UFe2Si2 (I4/mmm), (101) surface, ending in half a plane of U over Fe by DFT (r2SCAN) => vacuum work function 3.21 eV